When the gas-phase reaction Sn(NMe2)2(OiPr)2 → Sn(NMe2)2(OiPr) + OiPr is calculated with CCSD(T)//PBE0-D3(BJ) (remark: not checked against measurements), the ΔH_diss(298 K) of the bond is 328.8 kJ/mol.

When the gas-phase reaction Cd(OMe)2 → Cd(OMe) + OMe is calculated with PBE0-D3(BJ) (remark: not checked against measurements), the ΔH_diss(298 K) of the bond is 249.5 kJ/mol and the reaction entropy at 298 K and 1 bar is 161 J/(mol K).

When the gas-phase reaction SiMe3F → SiMe2F + Me is calculated with ωB97M(2)//PBE0-D3(BJ), the ΔH_diss(298 K) of the bond is 404.2 kJ/mol.

When the gas-phase reaction Mg(acac)2(py) → Mg(acac)2 + pyridine (acac: acetylacetonato, py: pyridine) is calculated with ωB97M(2)//PBE0-D3(BJ) (remark: not checked against measurements), the ΔH_diss(298 K) of the bond is 64.4 kJ/mol.

We ran CCSD(T)//PBE0-D3(BJ) on the gas-phase reaction Ni(CO)3(N2) → Ni(CO)2(N2) + CO and found that its ΔH_diss(298 K) of the bond is 119.2 kJ/mol.

When the gas-phase reaction SiH3(NHEt) → SiH3 + NHEt is calculated with r2SCAN-D4//PBE0-D3(BJ) (remark: not checked against measurements), the ΔH_diss(298 K) of the bond is 366.5 kJ/mol.

We ran r2SCAN-D4//PBE0-D3(BJ) on the gas-phase reaction Ge(OAc)2 → Ge(OAc) + OAc (remark: not checked against measurements) and found that its ΔH_diss(298 K) of the bond is 373.3 kJ/mol.

When the gas-phase reaction Co(MeCp)(C2H4)2 → Co(MeCp)(C2H4) + C2H4 is calculated with PBE0-D3(BJ) (remark: this method missed its lab check), the ΔH_diss(298 K) of the bond is 54.3 kJ/mol and the reaction entropy at 298 K and 1 bar is 203 J/(mol K).

When the gas-phase reaction B(nBu)Cl2 → BCl2 + nBu is calculated with ωB97M-V//PBE0-D3(BJ) (remark: not checked against measurements), the ΔH_diss(298 K) of the bond is 439.7 kJ/mol, the ΔG_rxn at 298 K and 1 bar is 383 kJ/mol, the ΔG_rxn at 500 K and 1 bar is 342 kJ/mol and the ΔG_rxn at 700 K and 1 bar is 302 kJ/mol.

We ran PBE0-D3(BJ) on the gas-phase reaction SeMeI → SeMe + I (remark: spin-orbit coupling is treated only roughly) and found that its ΔH_diss(298 K) of the bond is 177.0 kJ/mol and its reaction entropy at 298 K and 1 bar is 113 J/(mol K).

We ran PBE0-D3(BJ) on the gas-phase reaction Fe(C6H6)(C4H6) → Fe(C4H6) + C6H6 (C4H6: butadiene) (remark: not checked against measurements) and found that its ΔH_diss(298 K) of the bond is 142.7 kJ/mol and its reaction entropy at 298 K and 1 bar is 204 J/(mol K).

We ran r2SCAN-D4//PBE0-D3(BJ) on the gas-phase reaction PbF → Pb + F (remark: spin-orbit coupling is treated only roughly) and found that its ΔH_diss(298 K) of the bond is 396.6 kJ/mol.